{"formula": "amorphous solid Rh50Ti50", "case": "liquid-quenched", "xc": "PBEsol", "remark": "a learned potential made the glass", "d_min(Rh–Rh) [Å]": 2.52, "minimum Rh–Ti interatomic distance [Å]": 2.32, "d_min(Ti–Ti) [Å]": 2.62}